Calculated properties

[r²SCAN] rhombohedral Zn3MgCa2 in No. 166: ⟨V_Bader⟩(Ca) = 15.6 Å^3, ⟨V_Bader⟩(Mg) = 10.3 Å^3, ⟨V_Bader⟩(Zn) = 29.2 Å^3